DFT results

## WSi2 (I4/mmm), Co on W's site
r2SCAN results
Bader charge of Co: 0.02 e
magnetic moment of Co: 1.40 μB
relaxation volume: -2.6 Å³
shortest Co-Si distance: 2.59 Å
shortest Co-W distance: 3.20 Å

## uncovered (111) face of CoSi2 with a terminal silicon–cobalt–silicon trilayer, surface Co atom (bonded to 7 Si, and to C of the adsorbate; 0.3 Å below the adsorbate-free surface's top heavy atom) beside reacted Mo(CO)6 (split into C5MoO5 (on Co and Si) and CO (on Co)), areal coverage of 0.91 per square nanometer
r2SCAN on r2SCAN+rVV10 geometries results
remark: other products may be lower
Bader charge of Co (ground state): -0.63 e
Bader charge of Co (with the core hole, counting its charge): -0.45 e

## one excess Co atom in methyl-terminated silicate glass (SiCOH) having 2 methyl groups per 3 Si atoms, in charge state +1, mean value across supercells
r2SCAN results
remark: the glass is a bond-switching model
Bader charge of Co (at the transition state of migration): 0.80 e
net spin moment (at the transition state of migration): 2 μB
distance from Co to its nearest atom (at the transition state of migration): 1.92 Å
strain energy of the glass (at the transition state of migration): 0.62 eV

## one Co atom on freestanding single-layer h-BN with an isolated B monovacancy, in its adsorbed configuration
r2SCAN+rVV10 results
Bader charge of Co: 1.08 e
Hirshfeld moment of Co: 0.00 μB
net spin moment: 0 μB
shortest Co-N distance: 1.75 Å

## adsorbate-free Co (0001) facet, surface Co atom (bonded to H and 9 Co; level with the adsorbate-free surface's top heavy atom; one of 4 alike) beside reacted CoCp2 (split into C10H8Co (on Co) and 2 × H (on Co)), areal coverage of 1.19 per square nanometer
r2SCAN on r2SCAN+rVV10 geometries results
remark: other products may be lower
Bader charge of Co (ground state): 0.08 e
Bader charge of Co (with the core hole, counting its charge): -0.04 e
local spin moment of Co (ground state): 1.82 μB
local spin moment of Co (with the core hole): 0.48 μB
range of the initial-state Co 2p3/2 shifts over the like atoms (highest less lowest): 0.06 eV

## extra Co atom in borosilicate glass with four B to 15 Si, q = -1, average of the lowest-energy sites of the cells
r2SCAN results
remark: the glass is a bond-switching model
Bader charge of Co: 0.42 e
net spin moment: 2 μB

## nickel monoaluminide (NiAl) (Pm-3m), substitutional cobalt impurity at the nickel site
r2SCAN results
Bader charge of Co: -1.98 e
magnetic moment of Co: 1.15 μB
relaxation volume: 0.1 Å³
shortest Co-Al distance: 2.48 Å
shortest Co-Ni distance: 2.86 Å

## single Co atom on suspended pristine graphene, 4% biaxial tension applied, in its adsorbed configuration
r2SCAN+rVV10 results
Bader charge of Co: 0.66 e
shortest Co-C distance: 2.09 Å

## interstitial Co atom in fluorinated silicate glass (SiOF) containing 7% F, q = +2, average of the lowest-energy sites of the cells
r2SCAN results
remark: the glass is a bond-switching model
Bader charge of Co: 1.45 e
net spin moment: 3 μB

## Ti2AlN (P63/mmc), Co migration by the interstitial mechanism
r2SCAN results
Bader charge of Co (in the lowest state): -3.06 e
magnetic moment of Co (in the lowest state): 0.69 μB
relaxation volume (in the lowest state): 8.2 Å³
shortest Co-Al distance (in the lowest state): 2.18 Å
shortest Co-Ti distance (in the lowest state): 2.58 Å

## Ti2AlC (P6_3/mmc), vacancy-mediated cobalt diffusion, on the Al sublattice, in a pair with one Al vacancy
r2SCAN results
Bader charge of Co (in the lowest state): -1.64 e
magnetic moment of Co (in the lowest state): 1.52 μB
relaxation volume (in the lowest state): -3.1 Å³
shortest Co-Al distance (in the lowest state): 2.50 Å
shortest Co-Ti distance (in the lowest state): 2.71 Å

## vanadium(III) nitride (VN) (P-6m2), cobalt interstitial defect
r2SCAN results
Bader charge of Co: -0.06 e
magnetic moment of Co: 0.0 μB
relaxation volume: 14.6 Å³
shortest Co-N distance: 1.77 Å
shortest Co-V distance: 2.19 Å

## titanium disilicide (TiSi2) (Fddd), vacancy-mediated cobalt diffusion, replacing titanium, with a titanium-site vacancy as its partner, axes labelled in order of increasing length a, b, c
r2SCAN results
remark: a structure wasn't relaxed in its final electronic state
Bader charge of Co (at the transition state): -0.24 e
magnetic moment of Co (at the transition state): 0.0 μB
relaxation volume (at the transition state): -2.1 Å³
shortest Co-Si distance (at the transition state): 2.42 Å
shortest Co-Ti distance (at the transition state): 3.11 Å

## an extra Co atom in amorphous TiO2, charge +2, mean over cells
r2SCAN results
remark: a learned potential made the glass; a saddle is unconfirmed
Bader charge of Co (at the transition state of migration): 1.32 e
net spin moment (at the transition state of migration): 3 μB
distance from Co to its nearest atom (at the transition state of migration): 1.85 Å
strain energy of the glass (at the transition state of migration): 2.29 eV

## adsorbate-free Ir (111) facet, Co atom (in C5H5Co; bonded to 5 C, and to 3 Ir of the surface) of reacted CoCp(CO)2 (split into C5H5Co (on Ir) and 2 × CO (on Ir)), areal coverage of 0.98 per square nanometer
r2SCAN on r2SCAN+rVV10 geometries results
remark: other products may be lower
Bader charge of Co (ground state): 0.51 e
Bader charge of Co (with the core hole, counting its charge): 0.35 e
adsorbate's gain of Bader electrons with the core hole (which overstates the charge transfer): 1.10

## tungsten monocarbide (WC) (P-6m2), vacancy-mediated cobalt diffusion, on the W sublattice, in a pair with one W vacancy
r2SCAN results
Bader charge of Co (at the transition state): 0.61 e
magnetic moment of Co (at the transition state): 1.10 μB
relaxation volume (at the transition state): -2.7 Å³
shortest Co-C distance (at the transition state): 2.16 Å
shortest Co-W distance (at the transition state): 2.77 Å

## niobium(III) nitride (NbN) (P-6m2), vacancy-mediated cobalt diffusion, on the Nb sublattice, in a pair with one Nb vacancy
r2SCAN results
Bader charge of Co (at the transition state): 0.57 e
magnetic moment of Co (at the transition state): 1.48 μB
relaxation volume (at the transition state): -4.6 Å³
shortest Co-N distance (at the transition state): 2.18 Å
shortest Co-Nb distance (at the transition state): 2.66 Å

## bare NiSi(010), in the setting Pnma, whose b is the shortest axis, Co atom (bonded to 4 C, and to 2 Si and 2 Ni of the surface) of intact adsorbed CoCp(CO)2, coverage 0.89 per nm²
r2SCAN on r2SCAN+rVV10 geometries results
remark: the thin slab distorts; the surface is metastable, as it has a lower form; partly dissociated, with a bond stretched by over 18%; a bond of the surface opens
Bader charge of Co (ground state): 0.23 e
Bader charge of Co (with the core hole, counting its charge): 0.16 e
adsorbate's gain of Bader electrons with the core hole (which overstates the charge transfer): 0.90

## one Co atom on a free-standing trigonal-prismatic (1H) MoTe2 monolayer missing one Te atom from its upper face, at the site where it settles coming from above
r2SCAN+rVV10 results
Bader charge of Co: -0.05 e
Hirshfeld moment of Co: 1.61 μB
net spin moment: 1 μB
shortest Co-Mo distance: 2.33 Å
shortest Co-Te distance: 2.78 Å

## TiN (Fm-3m), Co on N's site
r2SCAN results
Bader charge of Co: -1.37 e
magnetic moment of Co: 0.0 μB
relaxation volume: 8.2 Å³
shortest Co-Ti distance: 2.22 Å

## Al (Fm-3m), cleavage through a sheet of Co on Al sites in the (111) plane, 3.63 Co per nm² or 1 per 4 primitive cells of the plane, neutral cell, cut between atomic planes 2.30 Å apart, with Co on the relaxed surface after cleaving
r2SCAN results
Bader charge of Co: -1.29 e
shortest Co-Al distance: 2.525 Å
height of Co above the outermost host atom: -0.31 Å
magnetic moment of Co: 1.33 μB

## wolfram (W) (Pm-3n), diffusion of interstitial cobalt
r2SCAN results
Bader charge of Co (at the transition state): -0.80 e
magnetic moment of Co (at the transition state): 0.0 μB
relaxation volume (at the transition state): 14.7 Å³
shortest Co-W distance (at the transition state): 2.06 Å

## one Co atom on a free-standing 1H-WSe2 sheet with a WSe3 vacancy complex cut from the top side, three Se neighbours of the missing W being absent, at the site where it settles coming from above
r2SCAN+rVV10 results
Bader charge of Co: 0.27 e
Hirshfeld moment of Co: 1.22 μB
net spin moment: 1 μB
shortest Co-Se distance: 2.37 Å
shortest Co-W distance: 2.51 Å

## O-precovered Ru(0001) (0.25 ML, hcp sites, 2×2), Co atom (bonded to 7 C, and to 2 Ru of the surface) of intact adsorbed CoCp(CO)2, areal coverage of 0.99 per square nanometer
r2SCAN on r2SCAN+rVV10 geometries results
Bader charge of Co (ground state): 0.59 e
Bader charge of Co (with the core hole, counting its charge): 0.44 e
adsorbate's gain of Bader electrons with the core hole (which overstates the charge transfer): 1.03